HfSn2S5Se (P3m1), neutral S-on-Se antisite, 36-atom cell, from the pure elements
functional: MACE-MPA-0+D3(BJ) (machine-learned potential)
formation energy: -0.3 eV

TiSiC2 (P1), neutral Si vacancy (site 2 of 4), 48-atom cell, from the pure elements
functional: GGA-PBE
formation energy: 5.5 eV

CGe6Sn (P3m1), neutral missing tin atom (V_Sn), 32-atom supercell, referenced to the pure elements
functional: PBE+D3
remark: doubtful: it includes the strain energy of another functional's geometry
formation energy: 3.0 eV

tantalum mononitride (P-62m), neutral missing tantalum atom (V_Ta) (3-fold site), 36-site supercell, μ_Ta at the Ta-rich limit
functional: GGA-PBE
formation energy: 4.2 eV

Ge7Si (C2/m), neutral Si-on-Ge antisite (site 5 of 5), 32-atom cell, Ge-rich
functional: RPBE
remark: doubtful: it includes the strain energy of another functional's geometry
formation energy: -0.6 eV

indium(III) antimonide (Cmcm), neutral antimony on the indium site (Sb_In) (site 1 of 2), 24-site supercell, μ_Sb at the Sb-rich limit
functional: PET-OMat-S (machine-learned potential)
formation energy: 0.2 eV

AlGa4InP6 (P3m1), neutral missing gallium atom (V_Ga) (site 2 of 4), 36-atom supercell, referenced to the pure elements
functional: GGA-PBEsol
remark: doubtful
formation energy: 4.3 eV

Ti2WSi6 (C222), neutral Ti-on-W antisite, 36-atom cell, from the pure elements
functional: GGA-PBEsol
formation energy: -0.6 eV

Au3K3Sb2 (R-3m), neutral missing antimony atom (V_Sb), 32-atom supercell, referenced to the pure elements
functional: GGA-PBEsol
remark: doubtful
formation energy: 1.8 eV

willemite-II trisilicon tetranitride, neutral silicon on the nitrogen site (Si_N), 28-site supercell, μ_Si at the Si-rich limit
functional: MACE-MPA-0 (machine-learned potential)
formation energy: 4.7 eV

AsCuSiZr (P4/nmm), neutral missing copper atom (V_Cu), 32-atom supercell, referenced to the pure elements
functional: GGA-PBEsol
formation energy: 0.1 eV

BaAgAs (P63/mmc), neutral Ba vacancy, 24-atom cell, from the pure elements
functional: GGA-PBEsol
formation energy: 4.1 eV